Simulation summary

[r2SCAN+rVV10] Ge3≡Ge• dangling bond near the HfO2/Ge(001) interface, 0.7 Å into the Ge from interface 2, the lower (001) face of Ge against HfO2, total charge 0, reaction: Ge• + H2 → Ge-H + H (remark: one path at one site in one model; an end point may not be fully relaxed; not checked against measurements): reaction energy referenced to isolated reactants, with the products fully separated = 1.49 eV
[HISS] Ge dangling bond bonded to two Si atoms and one Ge atom near the interface between SiO2 and fully relaxed Si0.25Ge0.75(001), 0.9 Å into the Si0.25Ge0.75 from interface 1, total charge 0, reaction: Ge• + HCl → Ge-Cl + H (remark: one path at one site in one model; not checked against measurements): reaction energy referenced to isolated reactants, with the products fully separated = 1.02 eV
[HISS] an In dangling bond (backed by two As and one O) near the interface of Al2O3 on In-terminated InAs(001), 0.7 Å into the InAs from interface 2, the lower cation-terminated (001) face of InAs against Al2O3, total charge 0, reaction: In• + H2 → In-H + H (remark: one path at one site in one model; not checked against measurements): reaction energy referenced to isolated reactants, with the products fully separated = 1.93 eV
[r2SCAN meta-GGA] silicon dangling bond with O_2Ge back-bonds near the interface of a SiO2 layer on Ge(001), 1.1 Å into the amorphous SiO2 from interface 2, total charge 0, reaction: Si• + H2 → Si-H + H (remark: one path at one site in one model; the bonds that change differ from those named; an end point may not be fully relaxed; the same calculation in HSE06 missed its lab check): reaction energy referenced to isolated reactants, with the products fully separated = 0.90 eV